DFT results

Q: What does DFT (r2SCAN) give for silver bismuth oxide (AgBi<sub>3</sub>O<sub>6</sub>) (P2/m)?
A: The dE_g/dP is 25.6 meV/GPa, the calculated V(dE_g/dV) is -1.98 eV, the calculated logarithmic volume derivative of the minimum direct bandgap is -2.15 eV and the bulk modulus under hydrostatic loading is 77.3 GPa.

Q: What does r²SCAN+rVV10 give for Ruddlesden-Popper Cd<sub>2</sub>Cl<sub>7</sub>Rb<sub>3</sub>?
A: The dE_g/dP is 49.2 meV/GPa, the calculated V(dE_g/dV) is -1.41 eV, the calculated logarithmic volume derivative of the minimum direct bandgap is -3.30 eV and the bulk modulus under hydrostatic loading is 28.6 GPa.

Task: estimate the r²SCAN+rVV10 result for C<sub>36</sub>H<sub>34</sub>CoN<sub>2</sub>O<sub>6</sub> (P-1).
Answer: dE_g/dP -18.1 meV/GPa, calculated V(dE_g/dV) 0.23 eV, calculated logarithmic volume derivative of the minimum direct bandgap 0.12 eV and bulk modulus under hydrostatic loading 12.7 GPa

Q: What does r²SCAN+rVV10 give for C7H7ClCoN2O4 (C2/c)?
A: The dE_g/dP is -3.3 meV/GPa, the calculated V(dE_g/dV) is 0.08 eV, the calculated logarithmic volume derivative of the minimum direct bandgap is 0.02 eV, the log-log slope of magnetic moment versus volume is -0.01 and the bulk modulus under hydrostatic loading is 23.3 GPa.